GGA-PBE predicts that Ga5Sb3PAs [No. 1] has an energy of mixing from Ga5P4As and Ga5Sb4As in the I-4 structure of 18.00 meV/atom.